DFT results

compound & system & method & remark & initial-state O 1s binding-energy shift (relative to its element's mean in the defect-free film) [eV] & initial-state O 1s binding-energy shift (relative to the same atom without the defect) [eV] \\
\hline
amorphous InGaZnO4 & O atom (neighbours Ga at 1.90 Å (which has 4 O), Zn at 2.14 Å (4 O), In at 2.18 Å (4 O), Zn at 2.22 Å (4 O); 2.51 Å from the defect) at an O vacancy (charge +2; the missing O was bonded to 1 Ga and 3 Zn; nearest metals Zn at 2.1 Å, Zn at 2.1 Å, Ga at 2.1 Å, Zn at 2.3 Å and Ga at 3.1 Å) & r2SCAN & not checked against measurements; a learned potential made the glass; without the cell's charged background, about 0.2 eV higher per unit of positive charge; with the core hole its sign may differ & 1.18 & 0.91 \\